First-principles data

sodium triniobate (NaNb3O8) [No. 15] by HSE06 => calculated band gap 4.37 eV
BaCaSbF [No. 129], lattice fixed to that of BaCaAsF by BEEF-vdW => softest optical mode frequency at q = 0 (negative if unstable) 59.15 cm-1